DFT results

Q: What does r2SCAN meta-GGA give for CrV₃ in Immm, #71?
A: The lowest optical phonon at the zone centre (negative if imaginary) is 232.4 cm⁻¹.

Q: What does DFT (PBEsol) give for Hf₂S in P6₃/mmc, #194 ((101̄0) biaxial strain, ε = +2.4%) (remark: doubtful)?
A: The density of states within about 0.2 eV of the Fermi level is 0.533 states/eV per atom.

Task: estimate the DFT (PBEsol) result for Zn₂CdMg₃S₆ in P3m1, #156.
Answer: formation energy -1.08 eV per atom

Task: estimate the DFT (PBEsol) result for NbGa3 in I4/mmm (+1.6% uniaxial strain along [001]).
Answer: density of states within about 0.2 eV of the Fermi level 0.169 states/eV per atom, mean Fermi velocity 3.511 10⁵ m/s, Drude plasma energy (in the basal plane) 2.227 eV, resistivity times mean free path, ρλ (mean over directions) 45.19 10⁻¹⁶ Ω m², resistivity times mean free path, ρλ (in the basal plane) 51.34 10⁻¹⁶ Ω m² and resistivity times mean free path, ρλ (along c) 36.44 10⁻¹⁶ Ω m²